We ran r2SCAN on HSE06 geometries on a Re-on-Al substitution (ReAl) in wurtzite aluminum nitride (charge +2, spin 1, about C3v symmetry, nucleus: N with 4 Al at 1.89 to 1.99 Å, 2.84 Å from the atom with the most spin) (remark: in a test radical the isotropic part was over 25% off the all-electron value) and found that its isotropic ¹⁴N hyperfine coupling a is -0.52 MHz and its axial ¹⁴N hyperfine coupling b (A∥ = a + 2b) is 0.08 MHz.
We ran HSE06 on a C–vacancy defect pair (CB–VN) in h-boron nitride (at the measured lattice, charge +1, spin 1/2, about C2v symmetry, nucleus: N with 3 B at 1.42 to 1.45 Å, 4.03 Å from the atom with the most spin, mean of 2 alike) and found that its isotropic ¹⁴N hyperfine coupling a is 10.6 MHz, its axial ¹⁴N hyperfine coupling b (A∥ = a + 2b) is 1.51 MHz, its quadrupole coupling eQVzz/h of ¹⁴N is -0.37 MHz, its field-gradient asymmetry η is 0.23, its net spin on the atom (in its Voronoi cell) is 0.020 electrons and its net s spin on the atom (in its PAW sphere) is 0.004 electrons.
We ran PBEsol on HSE06 geometries on a Fe–Li defect pair (FeGa–LiGa) in wurtzite gallium nitride (charge -1, spin 3, about Cs symmetry, nucleus: N with 3 Ga at 1.94 to 1.95 Å, 3.31 Å from the atom with the most spin) (remark: a state with opposed spins is lower; not HSE06's ground state; not a gapped ground state in this method) and found that its isotropic ¹⁴N hyperfine coupling a is 2.90 MHz, its axial ¹⁴N hyperfine coupling b (A∥ = a + 2b) is 4.11 MHz, its quadrupole coupling eQVzz/h of ¹⁴N is 2.11 MHz and its net spin on the atom (in its Voronoi cell) is 0.547 electrons.